Compound  Case  Method  Remark  Result
gas-phase reaction P(NEtMe)3 → PH(NEtMe)2 + MeN=CHMe  -  transition-state theory on ωB97M-V//PBE0-D3(BJ)  not checked against measurements  log10[k∞(200 °C)/s⁻¹] -17.3; log10[k∞(300 °C)/s⁻¹] -11.9; log10[k∞(400 °C)/s⁻¹] -8.1
amorphous In-Ga-Zn-O (In:Ga:Zn = 3:2:1)  O atom (bonded to 2 In and 1 Ga; to 2 In and 2 Ga without the defect; 2.95 Å from the defect) at an O vacancy (charge +2; the missing O was bonded to 2 In and 1 Ga; nearest metals In at 2.0 Å, In at 2.4 Å, Ga at 2.6 Å, Ga at 3.0 Å and Ga at 3.4 Å)  r2SCAN  not checked against measurements; a learned potential made the glass; without the cell's charged background, about 0.2 eV higher per unit of positive charge; with the core hole its sign may differ  initial-state ΔBE(O 1s) vs. the O mean in the defect-free film -0.29 eV; initial-state ΔBE(O 1s) vs. the same atom without the defect -0.10 eV
SiF4 on Ir(111) with one fcc-hollow O per four surface Ir atoms in a (2×2) arrangement  non-dissociative adsorption, θ = 0.98 nm⁻²  r2SCAN+rVV10  -  minimum non-bonding separation of adsorbate F from surface Ir 2.88 angstrom; maximum adsorption-induced Si–F bond length change 0.011 angstrom
antipolar o-Hf0.5Zr0.5O2 (Pbca) with 3.12% Ca cation substitution compensated by 1.56% vacancies on the O sublattice  in-plane lattice fixed to the polar phase's (001) plane at +1% biaxial strain, most stable orientation of this phase, one Zr16Hf15CaO63 special quasirandom structure  LDA  not checked against measurements  shortest axis of the pseudocubic unit cell 4.942 angstrom; intermediate-length cell edge in the pseudocubic setting 5.051 angstrom; longest pseudocubic axis 5.251 angstrom